Calculated properties

ωB97X-V run on RuH2F3···AlH2F product complex formed by gas-phase ligand exchange between RuHF4 and AlH3, spin quartet finished: Al–F distance (bond formed in the reaction) = 1.83 Å, aluminum-fluorine bond order from Mayer analysis for the bond that the reaction forms = 0.57
ωB97X-V run on WOClF3···Al(CH3)2F product complex formed by gas-phase ligand exchange between WOF4 and Al(CH3)2Cl, spin singlet finished: Al–F distance (bond formed in the reaction) = 1.81 Å, aluminum-fluorine bond order from Mayer analysis for the bond that the reaction forms = 0.62